crystal	functional	interlayer distance at the interface [Å]
Ta(110) on MoSi2(001) (molybdenum disilicide structure)	r2SCAN+rVV10	1.91
Tl(0001) on top of fluorite-type PbF2(111)	r2SCAN+rVV10	2.80
Ir(111) on top of Ga2O3(0001) (corundum type)	r2SCAN+rVV10	2.18
Na(110) on top of rock salt-type NbN(110)	r2SCAN+rVV10	1.83
Os(0001) on top of ζ-Fe2N-type Mo2C(101)	r2SCAN+rVV10	1.88
Ag(001) on top of Si3N4(10−10) (α-silicon nitride type)	r2SCAN+rVV10	1.90
Ir(001) on top of orthorhombic perovskite-type NaTaO3(001)	r2SCAN+rVV10	1.59
CuAu(101) on top of ZrO2(001) (tetragonal zirconia type)	r2SCAN+rVV10	2.08
Al(001) on top of MoSi-terminated A15-type Mo3Si(001)	r2SCAN+rVV10	2.07
Au(001) on top of La-terminated X1 oxyorthosilicate-type La2SiO5(010)	r2SCAN+rVV10	2.30
Cu(111) on top of GeO2(110) (rutile type)	r2SCAN+rVV10	1.94
Ag(111) on top of orthorhombic perovskite-type LaScO3(100)	r2SCAN+rVV10	2.23